[r2SCAN+U] MgMn8V3W4O24 [#146] (remark: the magnetic order is undecided): highest magnetic moment on any atom = 4.14 Bohr magnetons, magnetization = 0.03 T
[DFT (r2SCAN)] LiTiO2 [I41/amd]: density = 4.18 g/cc, ΔE vs. competing phases = -18 meV/atom, E_coh = 5.86 eV per atom, total density of states (TDOS) at EF = 0.26 per eV per atom [expt.: LiTiO2 (Fm-3m): density = 3.8 g/cm³ (powder, cubic, disordered Li and Ti)]
[r2SCAN+rVV10] Ag2Ta2Se5 (silver tantalum selenide) [#2]: highest magnetic moment on any atom = 0.39 Bohr magnetons, magnetization = 0.00 T, magnitude of the spin polarization at the Fermi level = 0.00 %, energetic preference for ferromagnetism over the lowest-lying alternative ordering = -6 meV per magnetic atom
[r2SCAN+U] NiTeO3 [R-3]: total magnetic moment per atom = 0.00 μ_B/atom
[hybrid DFT (HSE06)] Cu2BeGeSe4 [#82]: calculated bandgap energy = 1.38 eV
[PET-MAD, harmonic, on a structure that the potential relaxed and DFT didn't] Ta7BiP (tantalum bismuth phosphide) [#12]: lowest zone-center optical phonon frequency (MLIP, imaginary shown as negative) = 7 1/cm, MLIP highest zone-center phonon frequency without the non-analytical correction = 388 1/cm, lowest vibrational wavenumber among modes that double the unit cell (machine-learned force field, negative when imaginary) = -23 1/cm, largest imaginary phonon frequency from a machine-learning potential (given as negative, 0 if none) = -23 1/cm, maximum phonon frequency (machine-learning potential) = 391 1/cm
[r2SCAN+rVV10] SrB2O3(OH)2 [#4]: compression modulus = 90 GPa
[r2SCAN+U] RuV2O5 (ruthenium vanadium oxide) [#2]: volume = 10.3 Å³ per atom
[hybrid DFT (HSE06)] LiTh3SbO5 [#129]: calculated bandgap energy = 1.03 eV
[r2SCAN+U] MnScO3 [P63cm]: highest magnetic moment on any atom = 3.24 Bohr magnetons, magnetization = 0.28 T, energetic preference for ferromagnetism over the lowest-lying alternative ordering = -61 meV per magnetic atom [expt.: ordered moment = 4 μB (hexagonal YMnO3 type, for Mn, approximate, neutron diffraction)]
[r2SCAN+rVV10] spinel MgSc2Te4: total magnetic moment per atom = 0.00 μ_B/atom
[r2SCAN+rVV10] magnesium tetraborate [#63], (110) slab: ionization potential (IP) = 7.01 eV